Simulation summary

Ga<sub>5</sub>PAs<sub>3</sub>Sb (Imm2, no. 44) / GFN1-xTB (tight binding) / G<sub>VRH</sub> 28.45 GPa / Hill-averaged Young's modulus 73.50 GPa / Poisson's ratio (Voigt–Reuss–Hill average) 0.292 / H<sub>V</sub> (empirical estimate) 4.296 GPa / aggregate compressional wave velocity V<sub>P</sub> 4.446 km/s / polycrystalline shear wave velocity 2.411 km/s
CaPO3 (R-3) / r2SCAN / density ρ 3.853 g/cm³ / average nearest-neighbor distance 1.886 Å / cell parameter a 5.294 Å / length of lattice vector c 12.68 Å / mean P-site bond distance (CN = 6) 1.882 Å